Calculated properties

a single Mo adatom on Au(111) under 1.5% of biaxial compression / transition-state theory on RPBE with r²SCAN+rVV10's prefactor (remark: not checked against measurements; the adatom is metastable, as it's lower once it enters or rearranges the surface; only a scale, as the barrier is under 3 kT) / site-to-site jump frequency per path along the easiest direction at 25 °C: 3.8e+11 s⁻¹ / site-to-site jump frequency per path along the easiest direction at 100 °C: 5.1e+11 s⁻¹ / site-to-site jump frequency per path along the easiest direction at 250 °C: 7.2e+11 s⁻¹ / site-to-site jump frequency per path along the easiest direction at 400 °C: 8.7e+11 s⁻¹